Simulation summary

compound & system & method & remark & result \\
\hline
amorphous HfO2 with no terminating surface groups & tricarbonyl(trimethylenemethane)ruthenium adsorbed on a full inhibitor layer of butanethiol (bound by BuSH → C4H9S* + H*; 0.8 per nm²), cell footprint 1.19 nm² & transition-state theory on ωB97M-V//r²SCAN+rVV10 & not checked against measurements; one patch of a glass that a learned potential made; with estimated vibrations & Arrhenius activation energy for molecular desorption (250 °C) 1.14 eV; 150 °C rate constant for desorption as the intact molecule, as log10(k/s⁻¹) 3.4; 250 °C rate constant for desorption as the intact molecule, as log10(k/s⁻¹) 6.0; 350 °C rate constant for desorption as the intact molecule, as log10(k/s⁻¹) 7.8 \\
bare W(110) surface & tetrakis(dimethylamido)hafnium adsorbed on a full inhibitor layer of 1-hexene (bound by BuCHCH2 → C6H11* + ½ H2; 3.4 per nm²), less one molecule per cell,, cell footprint 1.48 nm² & transition-state theory on r²SCAN+rVV10 & not checked against measurements; with estimated vibrations & Arrhenius activation energy for molecular desorption (250 °C) 0.83 eV; log10 of the desorption prefactor of the molecularly adsorbed species in s⁻¹ at 250 °C 19.1; 150 °C rate constant for desorption as the intact molecule, as log10(k/s⁻¹) 9.2; 250 °C rate constant for desorption as the intact molecule, as log10(k/s⁻¹) 11.1; 350 °C rate constant for desorption as the intact molecule, as log10(k/s⁻¹) 12.4 \\
methylated amorphous SiO2 (a model of SiOCH), with 2.8 Si-CH3 and 1.4 OH per nm² & bis(1-dimethylamino-2-propoxo)nickel adsorbed, 1.45 nm² cell & transition-state theory on ωB97M-V//r²SCAN+rVV10 & not checked against measurements; one patch of a glass that a learned potential made; the slab may have a lower form & Arrhenius activation energy for molecular desorption (250 °C) 1.29 eV; 150 °C rate constant for desorption as the intact molecule, as log10(k/s⁻¹) 3.4; 250 °C rate constant for desorption as the intact molecule, as log10(k/s⁻¹) 6.4; 350 °C rate constant for desorption as the intact molecule, as log10(k/s⁻¹) 8.4; 450 °C rate constant for desorption as the intact molecule, as log10(k/s⁻¹) 9.8 \\
bare Ru(10-10) & MoO2Cl2 adsorbed on a full inhibitor layer of (dimethylamino)trimethylsilane (bound by SiMe3(NMe2) → SiC5H14N* + ½ H2; 2.2 per nm²), 0.92 nm² cell & transition-state theory on r²SCAN+rVV10 & not checked against measurements; r2SCAN+rVV10's magnetism here may be an artefact; with estimated vibrations & Arrhenius activation energy for molecular desorption (400 °C) 3.71 eV; log10 of the desorption prefactor of the molecularly adsorbed species in s⁻¹ at 400 °C 17.4; 250 °C rate constant for desorption as the intact molecule, as log10(k/s⁻¹) -18.4; 400 °C rate constant for desorption as the intact molecule, as log10(k/s⁻¹) -10.4; 550 °C rate constant for desorption as the intact molecule, as log10(k/s⁻¹) -5.4 \\